SrCaNiGa [R3m]; r²SCAN+rVV10; visible light transmittance of a 10 nm film: 49 %; spectral extent of optical hyperbolicity: 0.00 eV; mean imaginary part of the interband dielectric function from 800 to 2500 nm: 21
Sr$_3$AuIn$_3$Ge$_2$ [P$\bar{6}$2m]; r2SCAN; visible light transmittance of a 10 nm film: 19 %; spectral extent of optical hyperbolicity: 0.04 eV; mean imaginary part of the interband dielectric function from 800 to 2500 nm: 26